Computed values

crystal	space group	case	method	remark	result
Co1 Fe6 Mn1 Ni2 Pd2	Pm	-	LDA	doubtful	density of states within about 0.4 eV of the Fermi level 1.189 states/eV per atom; spin polarisation near the Fermi level -11.70 %; largest spin moment on one atom 2.485 μB
Fe6 Ge6 Zr1	P6/mmm	neutral Fe on the Ge site (Fe_{Ge}) (site 2 of 3), supercell of 39 atoms	LDA	not the ground state	density of states within about 0.4 eV of the Fermi level 1.009 states/eV per atom; spin polarisation near the Fermi level -40.16 %; net spin moment of the cell 25.01 μB; largest spin moment on one atom 2.504 μB
C2 Hf1 Ta3	P-3m1	substitutional Y on the Hf site (Y_{Hf}), 1 in every 6 substituted	PBEsol	-	density of states within about 0.4 eV of the Fermi level 0.558 states/eV per atom
Al3 Pt2 Y1	P6/mmm	substitutional Ni on the Al site (Ni_{Al}), 1 in every 18 substituted	r2SCAN+SOC	-	density of states within about 0.4 eV of the Fermi level 0.402 states/eV per atom
Ta2Mo13	P-1	-	r2SCAN+rVV10	-	density of states within about 0.4 eV of the Fermi level 0.517 states/eV per atom
Pd9Ag2Sn	P4/mmm	In substituting for Sn, 1 in 4	r2SCAN	-	density of states within about 0.4 eV of the Fermi level 0.798 states/eV per atom
D022 NbAl3	I4/mmm	Fe substituting for Al (site 2 of 2), 1 in 27	PBEsol	-	density of states within about 0.4 eV of the Fermi level 0.308 states/eV per atom; spin polarisation near the Fermi level -19.51 %; net spin moment of the cell 3.634 μB; largest spin moment on one atom 2.507 μB
Cu5 Sc6 Zn1	Cmmm	-	WC	-	density of states within about 0.4 eV of the Fermi level 0.856 states/eV per atom
Al1 C2 V4	Cmcm	substitutional Se on the C site (Se_{C}), 1 in every 12 substituted	r2SCAN	-	density of states within about 0.4 eV of the Fermi level 0.633 states/eV per atom
Al1 Y2 Zn1	P4/mmm	-	r2SCAN+SOC	-	density of states within about 0.4 eV of the Fermi level 0.562 states/eV per atom
La4 Po1 Te3	Pm-3m	neutral vacant La site (Va_{La}) (next to 6 Te), supercell of 32 atoms	HSEsol	-	density of states within about 0.4 eV of the Fermi level 0.530 states/eV per atom
Pt5PdTe12	C2/m	Cl substituting for Te (site 1 of 4), 1 in 24	r2SCAN+D3(BJ)	-	density of states within about 0.4 eV of the Fermi level 0.350 states/eV per atom
Al1 Ca1 Mg1	C2/m	-	PBEsol	-	density of states within about 0.4 eV of the Fermi level 0.585 states/eV per atom
Co1 Ta2	I4/mcm	substitutional Si on the Co site (Si_{Co}), 1 in every 8 substituted	PBEsol	-	density of states within about 0.4 eV of the Fermi level 0.928 states/eV per atom
Nb1 Pt3	P21/m	substitutional Bi on the Nb site (Bi_{Nb}) (site 2 of 2), 1 in every 8 substituted	r2SCAN+SOC	-	density of states within about 0.4 eV of the Fermi level 0.507 states/eV per atom
C4 Fe1 Y2	Ibam	-	HSE12	-	density of states within about 0.4 eV of the Fermi level 0.056 states/eV per atom
Al3 Pd7	P-1	substitutional Hg on the Al site (Hg_{Al}) (10-fold site), 1 in every 9 substituted	r2SCAN+rVV10	-	density of states within about 0.4 eV of the Fermi level 0.310 states/eV per atom
Au1 Cu4 La1	F-43m	neutral Cu on the Au site (Cu_{Au}), supercell of 24 atoms	mBEEF	-	density of states within about 0.4 eV of the Fermi level 0.462 states/eV per atom
Ge1 Hf2	I4/mcm	substitutional Ba on the Hf site (Ba_{Hf}), 1 in every 16 substituted	HSE06	-	density of states within about 0.4 eV of the Fermi level 0.425 states/eV per atom
Mg4 Pd2 Sr1	P42/mnm	-	r2SCAN	-	density of states within about 0.4 eV of the Fermi level 0.399 states/eV per atom
Ba3 La3 Mg1 Se8	R-3m	neutral vacant Se site (Va_{Se}) (5-fold site), supercell of 30 atoms	r2SCAN	-	density of states within about 0.4 eV of the Fermi level 0.392 states/eV per atom
In1 N1 Zr3	Cmcm	neutral vacant In site (Va_{In}), supercell of 30 atoms	HSE06	-	density of states within about 0.4 eV of the Fermi level 0.459 states/eV per atom
Au1 Bi6 Pd1	R-3	-	r2SCAN	-	density of states within about 0.4 eV of the Fermi level 0.479 states/eV per atom
Co7 Ir4 Mn1 W4	Pm	middle pair	PBEsol	-	density of states within about 0.4 eV of the Fermi level 0.802 states/eV per atom; spin polarisation near the Fermi level 0.28 %; net spin moment of the cell 1.939 μB; largest spin moment on one atom 0.406 μB; interaction energy of the pair (negative for attraction) -0.045 eV